Computed values

With DFT-PBEsol, we obtain for MnAl [P4/mmm] (-0.75% uniaxial strain along [001]) a lattice constant a of 2.733 Å, a lattice constant c of 3.411 Å, a density of 5.337 g/cm³, a mean distance to the nearest neighbour of 2.578 Å, a shortest distance from Mn to its first shell of neighbours of 2.578 Å and a longest distance from Mn to its first shell of neighbours of 2.733 Å. Experiment gives unstrained MnAl (τ (L1_0), P4/mmm) a density of 5.2 g/cm³. Experiment gives unstrained MnAl (τ, tetragonally distorted CsCl type, P4/mmm) a = 2.77, c = 3.54 Å.